Calculated properties

According to PBEsol+U, on the structure from r2SCAN+U, of the electrons alone, at long wavelengths, W3InMn2Se8 (Cm) (remark: relaxed again into space group C2/m, with a volume 10% larger than its try's) has a birefringence of 0.022 and a refractive index of 2.782.
At the r2SCANh, of the electrons alone, at long wavelengths level, HgNa2SiSe4 (I-4) shows a birefringence of 0.054 and a refractive index of 2.227.
According to HSE06, of the electrons alone, at long wavelengths, TiNaCsO3 (Cmcm) has a birefringence of 0.178 and a refractive index of 1.796.
At the r2SCAN, of the electrons alone, at long wavelengths level, sodium zinc orthosilicate (Na2ZnSiO4) (Pc) shows a birefringence of 0.020 and a refractive index of 1.625.
At the r2SCANh, of the electrons alone, at long wavelengths level, tricalcium aluminate (Ca3Al2O6) (I4/mmm) shows a birefringence of 0.026 and a refractive index of 1.804. As measured, Ca3Al2O6 (phase not stated) has a refractive index of 1.71 (at 589 nm, cubic).
At the r2SCANh, of the electrons alone, at long wavelengths level, CdBeGe2P4 (I-4) shows a birefringence of 0.051 and a refractive index of 3.109.
At the r2SCANh, of the electrons alone, at long wavelengths level, chalcopyrite zinc silicon phosphide (I-42d) shows a birefringence of 0.008 and a refractive index of 2.989. Experiment gives ZnSiP2 (I-42d) a size of the birefringence of 0.0065 (at 2066 nm, 77 K) and a refractive index of 3.31 (at 600 nm, in the basal plane, 300 K).
At the r2SCANh, of the electrons alone, at long wavelengths level, Ca4SrO5 (C2/m) shows a birefringence of 0.001 and a refractive index of 1.841.
According to r2SCAN, of the electrons alone, at long wavelengths, CdS2O3·2H2O (P2_1/c) has a birefringence of 0.125 and a refractive index of 1.736.
At the r2SCAN, of the electrons alone, at long wavelengths level, α-gallium germanium telluride shows a birefringence of 0.446 and a refractive index of 3.225.
At the r2SCAN, of the electrons alone, at long wavelengths level, Nb4ZnLi2O12 (P1) shows a birefringence of 0.076 and a refractive index of 2.245.
According to r2SCAN0, of the electrons alone, at long wavelengths, barium orthogermanate (Ba2GeO4) (I4/mmm) has a birefringence of 0.026 and a refractive index of 1.935. Measurements on Ba2GeO4 (orthorhombic, Pnma) find a refractive index of 1.87 (at 589 nm, greatest principal value).